First-principles data

Task: estimate the HSE06 on r2SCAN geometries result for Pd_i at the core of the undissociated screw dislocation in Si [Fd-3m] (Burgers vector 1/2⟨110⟩, line along ⟨110⟩, core structure: glide set, reconstructed with a double period, one defect per 15.4 Å of line) (remark: not checked against measurements).
Answer: ground-state charge of the core-segregated defect with E_F at the middle of the band gap 0.00 e and most stable charge state in the bulk with the Fermi level at mid-gap 0.00 e